At the r²SCAN level, Zr6N in R-3 shows a resistivity at 300 K of a square wire 8 nm wide in r2SCAN of 80.6 μΩ cm.